DFT results

| Compound | Space group | System | Functional | Remark | ²⁹Si Fermi contact term [MHz] | b(²⁹Si) (A∥ = a + 2b) [MHz] |
|---|---|---|---|---|---|---|
| 4H-SiC | P63mc | Be on Si's site next to S on C's site, 4H polytype, charge +1, spin 1/2, on the hexagonal site of Si and the quasi-cubic site of C, about C1 symmetry, nucleus: Si with 4 C at 1.87 to 1.90 Å, 1.87 Å from the atom with the most spin | HSE06 hybrid DFT | the isotropic part lacks core polarization | 26.9 | -1.68 |
| silicon-I | - | S$_{Si}$-Pt$_{Si}$ complex, charge +1, spin 1/2, about C1 symmetry, nucleus: Si with 4 Si at 2.35 to 2.37 Å, 5.92 Å from the atom with the most spin | DD-PBE0 on HSE06 geometries | the isotropic part lacks core polarization | -22.2 | -3.79 |